compound; space group; system; functional; result
La2FeZnO6; R-3; -; r2SCAN meta-GGA; "lattice constant a 5.570 Å; lattice constant c 13.31 Å"
CaIrSn(100) slab; P4/nmm, tetragonal; film thickness 8.8 Å; DFT (PBEsol); theoretical band gap 0.0 eV